Computed values

When GeC (Pm, no. 6) is calculated with r²SCAN, the minimum nearest-neighbour distance for Ge is 1.922 angstrom.